Computed values

According to DFT-PBEsol, tetragonal Sn$_2$Ru$_2$LaSc in No. 99 has a bulk modulus K of 76 GPa.
At the SevenNet-l3i5 (machine-learned potential) level, rhombohedral ordered Cd$_{0.4}$Hg$_{0.6}$Te in No. 160 shows a bulk modulus K of 34 GPa.
According to MACE-MPA-0 (machine-learned potential), cubic CuMo$_3$ in No. 223 has a bulk modulus K of 290 GPa.
At the PET-MAD-S 1.6 (machine-learned potential) level, hexagonal ordered Ta$_{0.2}$Nb$_{0.8}$N in No. 187 shows a bulk modulus K of 269 GPa.